monoclinic Ir2SbAsS2 (space group P21, monoclinic), substitutional Sn impurity at the Sb site (Sn_Sb), 1/4 substitution / DFT (PBEsol) / lattice constant a 5.909 Å / lattice constant b 5.911 Å / lattice constant c 5.914 Å / mean distance from the doped site to its 4 nearest neighbours 2.558 Å / change in volume per atom 0.056 %
tetragonal beryllium zinc oxide (BeZnO2) (space group I-42d, tetragonal), (110) surface, t_film = 4.6 Å / DFT (PBE) / surface energy 1.04 J/m2